Ta at the Σ5 (310)/[001] symmetric tilt GB in body-centred cubic Mo, one impurity atom per 0.78 nm² / RPBE (remark: only its sign in r2SCAN was checked against measurements) / Rice-Wang change in work of separation per solute atom, solute at its most stable site on either fracture surface (negative if embrittling): -0.01 eV
Sc-site Mo at the [001] symmetric tilt Σ5 (210) boundary in the L1₂ intermetallic Al₃Sc, one impurity atom per 1.12 nm² / RPBE (remark: not checked against measurements) / Rice-Wang change in work of separation per solute atom, solute at its most stable site on either fracture surface (negative if embrittling): -0.19 eV
fcc Cu Σ3(112)[11̄0] symmetrical tilt grain boundary with Cl solute, one impurity atom per 0.63 nm² / r2SCAN (remark: only its sign was checked against measurements) / Rice-Wang change in work of separation per solute atom, solute at its most stable site on either fracture surface (negative if embrittling): -3.46 eV / change in work of separation per unit area (solute at its most stable site on either fracture surface): -0.89 J/m^2
Ag at the (10-12)[1-210] symmetric tilt grain boundary in hcp Ru, one solute atom per 0.69 nm² / RPBE (remark: only its sign in r2SCAN was checked against measurements) / change in Griffith work of interfacial separation per solute atom (Rice-Wang, negative if embrittling), solute kept at the site where cleavage finds it: -0.40 eV
O at the Rh(111)/TiN(111) coincidence interface with N-terminated TiN, one impurity atom per 1.00 nm², near-coincidence match of 16:13 surface cells, in-plane rotation 13.9°, misfit accommodated by straining TiN -0.4% and -0.4% / PBEsol (remark: the same calculation in r2SCAN missed its lab check; an idealized interface, with no sites tried inside the TiN) / Δ(2γ_int) per solute atom in the Rice-Wang model, solute on the Rh fracture surface (negative = embrittling): -2.31 eV
substitutional Cl at the Al site of the Σ5 (210)[001] symmetric tilt grain boundary in CsCl-type NiAl, one impurity atom per 0.73 nm² / PBEsol (remark: not checked against measurements; a lower, rearranged form isn't counted) / Rice-Wang change in work of separation per solute atom, solute at its most stable site on either fracture surface (negative if embrittling): -2.84 eV
Mn-segregated Cu(111)/wz-AlN(0001̄) coincidence interface, N-terminated, one impurity atom per 0.72 nm², near-coincidence match of 13:9 surface cells, in-plane rotation 13.9°, misfit accommodated by straining AlN -2.2% and -2.2% / RPBE (remark: the same calculation in r2SCAN missed its lab check; an idealized interface, with no sites tried inside the AlN; the fracture surfaces are metastable; the conductor would break within itself first; includes a transfer of charge that parted faces wouldn't have) / Rice-Wang strengthening energy per solute atom (positive = strengthening, negative = embrittling), solute remaining on the AlN surface: -1.65 eV
Si at the Cu(111)/TiN(111) coincidence interface with N-terminated TiN, one impurity atom per 0.66 nm², near-coincidence match of 4:3 surface cells, in-plane rotation 30°, misfit accommodated by straining TiN -2.4% and -2.4% / r2SCAN (remark: this method missed its lab check; an idealized interface, with no sites tried inside the TiN) / Δ(2γ_int) per solute atom in the Rice-Wang model, solute on the Cu fracture surface (negative = embrittling): -0.19 eV / change in work of separation per unit area (solute on the Cu fracture surface): -0.05 J/m^2
Sn at the coincidence-site interface joining Mo(110) to TiN(001), one impurity atom per 0.84 nm², near-coincidence match of 12:10 surface cells, in-plane rotation 26.2°, misfit accommodated by straining TiN -1.9% and -4.1% / r2SCAN (remark: this method missed its lab check; an idealized interface, with no sites tried inside the TiN; the fracture surfaces are metastable) / Rice-Wang strengthening energy per solute atom (positive = strengthening, negative = embrittling), solute remaining on the TiN surface: 0.70 eV / solute-induced change in the work of separation per unit area, with the solute left on the TiN fracture surface: 0.13 J/m^2
interstitial B at the (011) twin boundary in C54 TiSi2, one solute atom per 1.13 nm², with a the shortest axis and c the longest / PBEsol (remark: not checked against measurements; the fracture surfaces are metastable) / Rice-Wang change in work of separation per solute atom, solute at its most stable site on either fracture surface (negative if embrittling): -0.93 eV
substitutional Cl at the Al site of the Σ5 (210)[001] symmetric tilt grain boundary in CsCl-type RuAl, one impurity atom per 1.19 nm² / RPBE (remark: not checked against measurements) / change in Griffith work of interfacial separation per solute atom (Rice-Wang, negative if embrittling), solute kept at the site where cleavage finds it: -2.16 eV
Th at the Σ5 (001) twist grain boundary in fcc Ir, one impurity atom per 0.74 nm² / RPBE (remark: only its sign in r2SCAN was checked against measurements) / Rice-Wang change in work of separation per solute atom, solute at its most stable site on either fracture surface (negative if embrittling): -2.51 eV
S_Al substitutional defect at the RuAl(110)/Ti(0001) coincidence-lattice interface, A = 1.26 nm² per solute, coincidence lattice of 10:18 surface meshes, azimuthal rotation 5.3°, Ti strained by -2.2% and -4.2% / RPBE (remark: the same calculation in r2SCAN missed its lab check; an idealized interface, with no sites tried inside the Ti; the conductor would break within itself first) / Δ(2γ_int) per solute atom in the Rice-Wang model, solute on the Ti fracture surface (negative = embrittling): -1.33 eV
S on the Si site at the (114)[11̄0] symmetric tilt grain boundary in C11b WSi₂, one impurity atom per 0.82 nm² / r2SCAN (remark: not checked against measurements) / Rice-Wang change in work of separation per solute atom, solute at its most stable site on either fracture surface (negative if embrittling): -1.76 eV / change in work of separation per unit area (solute at its most stable site on either fracture surface): -0.35 J/m^2 / free surface segregation energy E_seg (bulk WSi₂ substitutional reference, solute in its lowest-energy site on either fracture surface, exothermic negative): -3.34 eV